Computed values

According to r2SCAN+rVV10, the reaction Si2H6(g) → SiH3* + SiH3* (dissociative adsorption; the two halves go to neighbouring atoms of two dimers in one row) at whichever two nearby dimer atoms give the lowest path (bare Ge and bare Ge) on clean Si(001)-2x1, Ge top layer (2.36 nm² cell) (remark: not checked against measurements) has an adsorption energy prior to reaction, negative for binding of -0.57 eV, a reaction energy relative to the separated reactants of -1.77 eV and a ΔE_rxn from the separated reactants to the product, at the most favourable site found of -2.01 eV.

At the ωB97M-V//r2SCAN+rVV10 level, the reaction N-H* + GaMe3 → N-GaMe2* + CH4 (first ligand exchange) on GaN(10-10) with full NH2 coverage of the surface Ga sites and full H coverage of the surface N sites (one per site) (0.99 nm² cell) (remark: not checked against measurements) shows an adsorption energy prior to reaction, negative for binding of -1.17 eV, a net reaction energy including product desorption, from separated reactants to separated products of -1.30 eV, an energy of the separated products relative to the separated reactants, at the best site found of -1.77 eV, a product-complex energy relative to the separated reactants (products adsorbed, not yet desorbed) of -1.51 eV and a product desorption energy of 0.21 eV.

According to r2SCAN+rVV10, the ligand transfer F* + HCOOH → HCOO* + HF, which hands HCOO to a top Zn atom (originally bonded to 4 F and 1 O) on fluorinated wz-ZnO(10-10), 11.9 F nm⁻² (1.34 nm² cell) (remark: not checked against measurements; the surface is metastable, as it has a lower form) has a pre-reaction adsorption energy, negative for a bound state of -1.19 eV, a reaction energy ΔE = E(separated products) − E(separated reactants) of -0.22 eV, a final-state energy before desorption, relative to the separated reactants of -0.75 eV and an E_des of the gaseous product of 0.54 eV.

At the RPBE//r2SCAN+rVV10 level, the etch step (*O)3Si(CH3) + HCl(g) → (*O)2SiCl(CH3) + *OH (HCl breaking the Si-O back bond) on amorphous SiO2 with 4.1 Si-CH3 per nm² (at the Si that starts bonded to O at 1.62, O at 1.64, O at 1.67 and C at 1.85 Å, whose 1.62 Å bond breaks, 1.45 nm² cell) (remark: not checked against measurements; one patch of a glass that a learned potential made; one site of one small amorphous model) shows a pre-reaction adsorption energy (negative = favorable) of -0.04 eV and a reaction energy ΔE at the best site identified (product minus isolated reactants) of -1.43 eV.

According to HSE06-D3(BJ)//r2SCAN+rVV10, the ligand transfer F* + SiCl4 → Cl* + SiFCl3, which hands Cl to a top Ga atom (originally bonded to 3 F and 2 O) on fluorinated β-Ga2O3(010) with 11.6 F/nm² (1.37 nm² cell) (remark: not checked against measurements; the surface is metastable, as it has a lower form) has a pre-reaction adsorption energy, negative for a bound state of -0.72 eV and a final-state energy before desorption, relative to the separated reactants of -0.84 eV.

At the rev-vdW-DF2//r2SCAN+rVV10 level, the reaction Ga(CH3)3(g) + H* → Ga(CH3)2* + CH4(g) (exchange with a surface group; the molecule's C atom bonds to the surface group's H atom, and the rest of the molecule stays on the surface) at a surface N adatom on AlN(0001)-2×2, N adatom structure, H-covered (1.00 nm² cell) (remark: not checked against measurements) shows an adsorption energy prior to reaction, negative for binding of -0.89 eV, a net reaction energy including product desorption, from separated reactants to separated products of -0.89 eV, a product-complex energy relative to the separated reactants (products adsorbed, not yet desorbed) of -1.10 eV and a product desorption energy of 0.22 eV.

At the RPBE//r2SCAN+rVV10 level, the reaction N-H* + MgCp2 → N-Mg(C5H5)* + CpH (first ligand exchange) on β-Si3N4 (0001) surface with NH2 and NH densities of 6.0 and 6.0 nm⁻², respectively (1.50 nm² cell) (remark: not checked against measurements) shows an adsorption energy prior to reaction, negative for binding of 0.64 eV, a net reaction energy including product desorption, from separated reactants to separated products of 0.42 eV, an energy of the separated products relative to the separated reactants, at the best site found of 0.32 eV and a product-complex energy relative to the separated reactants (products adsorbed, not yet desorbed) of 1.45 eV.

At the rev-vdW-DF2//r2SCAN+rVV10 level, the reaction O-H* + AlMe2Cl → O-AlMeCl* + CH4 (first ligand exchange) on m-ZrO2(001) surface hydroxylated with 7.5 bridge-bonded OH per nm² (1.07 nm² cell) (remark: not checked against measurements) shows an adsorption energy prior to reaction, negative for binding of -1.88 eV, a net reaction energy including product desorption, from separated reactants to separated products of -2.12 eV, an energy of the separated products relative to the separated reactants, at the best site found of -3.53 eV, a product-complex energy relative to the separated reactants (products adsorbed, not yet desorbed) of -2.26 eV and a product desorption energy of 0.14 eV.

According to rev-vdW-DF2//r2SCAN+rVV10, the ligand transfer F* + SiHCl(CH3)2 → Cl* + SiHF(CH3)2, which hands Cl to a top Hf atom (originally bonded to 6 F) on amorphous HfF4 (1.39 nm² cell) (remark: not checked against measurements; one site of one small amorphous model) has a pre-reaction adsorption energy, negative for a bound state of -0.69 eV, a reaction energy ΔE = E(separated products) − E(separated reactants) of -0.15 eV, a final-state energy before desorption, relative to the separated reactants of -0.78 eV and an E_des of the gaseous product of 0.64 eV.

According to ωB97M-V//r2SCAN+rVV10, the reaction H2(g) + Br* → H* + HBr(g) (exchange with a surface group; the two bonds swap partners) at a surface Si atom on Br-covered Si(001)-2×1 (2.36 nm² cell) (remark: not checked against measurements) has an adsorption energy prior to reaction, negative for binding of -0.04 eV, a net reaction energy including product desorption, from separated reactants to separated products of 0.76 eV, a product-complex energy relative to the separated reactants (products adsorbed, not yet desorbed) of 0.61 eV and a product desorption energy of 0.15 eV.

According to rev-vdW-DF2//r2SCAN+rVV10, the reaction AsH3(g) + H* → AsH2* + H2(g) (exchange with a surface group; the molecule's H atom bonds to the surface group's H atom, and the rest of the molecule stays on the surface) at a surface P atom on H-covered InP(001)-2×2 (one H on each dimer, 1.39 nm² cell) (remark: not checked against measurements) has an adsorption energy prior to reaction, negative for binding of -0.30 eV, a net reaction energy including product desorption, from separated reactants to separated products of 0.26 eV, a product-complex energy relative to the separated reactants (products adsorbed, not yet desorbed) of 0.18 eV and a product desorption energy of 0.08 eV.

According to r2SCAN+rVV10, the etch step *Mo + *OH + HF(g) → *Mo-F + H2O(g) (HF turning OH into H2O; once the site has reacted with 1 HF) on Mo(110), with half a layer of O in threefold hollows (2×1) (1.12 nm² cell) (remark: not checked against measurements) has a pre-reaction adsorption energy, negative for a bound state of -0.59 eV, a reaction energy ΔE = E(separated products) − E(separated reactants) of 0.47 eV, an E_rxn at the best site found, isolated reactants to isolated products of 0.07 eV and a final-state energy before desorption, relative to the separated reactants of -0.39 eV.

At the rev-vdW-DF2//r2SCAN+rVV10 level, the reaction SiH4(g) → SiH3* + H* (dissociative adsorption) at the two atoms of one dimer (bare As and bare As) on clean GaAs(001)-c(4×4)β (the dimer is the middle one of its block, 1.28 nm² cell) (remark: not checked against measurements) shows an adsorption energy prior to reaction, negative for binding of -0.22 eV.

According to rev-vdW-DF2//r2SCAN+rVV10, the reaction In(CH3)3(g) + NH2* → NH(In(CH3)2)* + CH4(g) (exchange with a surface group; the two bonds swap partners) at a surface In atom on InN(0001) surface with spectator H adatoms away from the reaction site (H on three top atoms in four, a neighbouring In bears H, 1.30 nm² cell) (remark: not checked against measurements; the surface rearranged as it relaxed) has an adsorption energy prior to reaction, negative for binding of -0.46 eV, a net reaction energy including product desorption, from separated reactants to separated products of -1.10 eV, a product-complex energy relative to the separated reactants (products adsorbed, not yet desorbed) of -1.36 eV and a product desorption energy of 0.27 eV.

At the RPBE//r2SCAN+rVV10 level, the etch step (*C)3Si(OH) + HF(g) → (*C)2SiF(OH) + *CH (HF breaking the Si-C back bond) on (0001) face of 4H-SiC with every outermost silicon atom terminated by a single OH (0.98 nm² cell) (remark: not checked against measurements; on the hexagonally stacked one of this polytype's two terraces) shows a pre-reaction adsorption energy (negative = favorable) of -0.18 eV and a reaction energy from separated reactants to product of 2.24 eV.

At the rev-vdW-DF2//r2SCAN+rVV10 level, the reaction SiCl2(g) → SiCl2* (addition to dangling bonds; the Si atom bridges the two sites) at the two atoms of one dimer (bare Ge and bare Ge) on otherwise hydrogen-terminated Ge(001) 2x1 surface (2.56 nm² cell) (remark: not checked against measurements; one of the step's bonds has already formed) shows an adsorption energy prior to reaction, negative for binding of -1.15 eV.

According to rev-vdW-DF2//r2SCAN+rVV10, the reaction O-In(acac)2* + H2O → O-In(OH)(acac)* + Hacac (co-reactant's ligand exchange; following O-H* + In(acac)3 → O-In(acac)2* + Hacac; the grafted In is bonded to two O of the surface) on amorphous InGaZnO4 with 6.9 OH/nm² (1.16 nm² cell) (remark: not checked against measurements; one patch of a glass that a learned potential made) has an adsorption energy prior to reaction, negative for binding of -0.90 eV, a net reaction energy including product desorption, from separated reactants to separated products of 1.07 eV, an energy of the separated products relative to the separated reactants, at the best site found of 0.75 eV, a product-complex energy relative to the separated reactants (products adsorbed, not yet desorbed) of 0.05 eV and a product desorption energy of 1.01 eV.

According to RPBE//r2SCAN+rVV10, the ligand transfer Cl* + BBr3 → Br* + BClBr2, which hands Br to a top Hf atom (originally bonded to 4 O and 3 Cl) on chlorinated m-HfO2(-111) with 9.2 Cl/nm² (1.31 nm² cell) (remark: not checked against measurements; includes the strain of a crowded layer) has a pre-reaction adsorption energy, negative for a bound state of 0.23 eV.

According to ωB97M-V//r2SCAN+rVV10, the reaction SiMe2(NMe2)2 → SiMe2(NMe2)* + NMe2* (dissociative adsorption) on clean α-Al2O3(0001) surface (1.37 nm² cell) (remark: not checked against measurements) has an adsorption energy prior to reaction, negative for binding of -2.60 eV, a reaction energy relative to the separated reactants of -2.74 eV and a ΔE_rxn from the separated reactants to the product, at the most favourable site found of -3.09 eV.

At the rev-vdW-DF2//r2SCAN+rVV10 level, the reaction O-H* + ZnCl2 → O-ZnCl* + HCl (first ligand exchange) on hydroxylated rutile SnO2(110) with 4.7 terminal and 4.7 bridging OH groups per nm² (1.29 nm² cell) (remark: not checked against measurements; sensitive to the slab's thickness) shows an adsorption energy prior to reaction, negative for binding of -1.15 eV, a net reaction energy including product desorption, from separated reactants to separated products of 0.08 eV, a product-complex energy relative to the separated reactants (products adsorbed, not yet desorbed) of -0.34 eV and a product desorption energy of 0.42 eV.

At the RPBE//r2SCAN+rVV10 level, the ligand transfer F* + AlCl(CH3)2 → Cl* + AlF(CH3)2, which hands Cl to a top In atom (originally bonded to 6 F) on (01-12) facet of InF3 (1.17 nm² cell) (remark: not checked against measurements) shows a pre-reaction adsorption energy, negative for a bound state of -1.18 eV and an overall reaction energy for the lowest-energy surface structure found, separated reactants to separated products of -0.42 eV.

According to rev-vdW-DF2//r2SCAN+rVV10, the etch step HF(g) → F (on 1 Al) + H (on 3 Al) (HF breaking its H-F bond) on Al(111) at zero adsorbate coverage (1.10 nm² cell) (remark: not checked against measurements) has a pre-reaction adsorption energy, negative for a bound state of -0.15 eV and a reaction energy from the separated reactants to the product of -1.21 eV.